Computed values

Q: What does rev-vdW-DF2 give for Zn(C2H5)2 adsorbed on Pt(111) (remark: this method missed its lab check; some starts fell apart, so it may be short-lived)?
A: The adsorption energy, with more negative values meaning stronger binding is -1.57 eV and the E_form (ref. Zn(s), CH4(g), H2(g)) is 2.17 eV.

Task: estimate the r²SCAN+rVV10 result for a wurtzite-structured AlN(0001) thin film with ruthenium (0001) top and bottom electrodes shorted together (8 cation planes thick, hcp Ru strained to fit the film, abrupt single-domain model, with 1 N added for each outermost cation at its top interface, polarized toward the top interface, at the interface that the polarization points toward) (remark: not checked against measurements).
Answer: surface density of contacts between the film's N and the electrode's Ru 36.0 per nm², min. contact length (film N to electrode Ru) 1.98 Å, interatomic distance averaged over N(film)···Ru(electrode) contacts 1.99 Å, surface density of contacts between the film's Al and the electrode's Ru 12.0 per nm², min. contact length (film Al to electrode Ru) 3.18 Å and interatomic distance averaged over Al(film)···Ru(electrode) contacts 3.18 Å

Task: estimate the harmonic transition-state theory on RPBE//rev-vdW-DF2 result for the reaction CH3CH2CH3* → CH3CH2CH2* + H* on Si-terminated Mo5Si3(110) (remark: the reactant is unbound in this method, so this means little).
Answer: log10 of the forward rate coefficient in s⁻¹ at 200 °C -2.0, log10 of the forward rate coefficient in s⁻¹ at 300 °C 0.3 and log10 of the forward rate coefficient in s⁻¹ at 400 °C 1.9

Q: What does ωB97M-V//ωB97X-D3(BJ) give for the gas-phase oxidative addition Rh(C2H4)(acac) + H2S → RhH(C2H4)(acac)(SH) (acac: acetylacetonate) (remark: this method missed its lab check on transition metals' reaction enthalpies)?
A: The ΔHr(T = 298 K) is -99.1 kJ/mol, the ΔGr at 1 bar and 100 °C is -41.1 kJ/mol, the ΔGr at 1 bar and 200 °C is -25.5 kJ/mol, the ΔGr at 1 bar and 300 °C is -10.1 kJ/mol and the ΔGr at 1 bar and 400 °C is 5.1 kJ/mol.